Computed values

At the DFT (PBEsol) level, Ag2GeTe3 [Cm] shows a density of states within about 0.4 eV of the Fermi level of 0.286 states/eV per atom.

At the r²SCAN+SOC level, HfZr2BC [C2/c] shows a density of states within about 0.4 eV of the Fermi level of 0.448 states/eV per atom and an energy of mixing from HfZr2C2 and HfZr2B2 in the Immm structure of -4.933 meV/atom.

According to DFT-LDA, PtRhCuAl3 [I4/mmm] has a density of states within about 0.4 eV of the Fermi level of 0.379 states/eV per atom.

According to DFT (PBEsol), LaAgPt2Al2 [Cccm] (remark: doubtful) has a density of states within about 0.4 eV of the Fermi level of 0.546 states/eV per atom.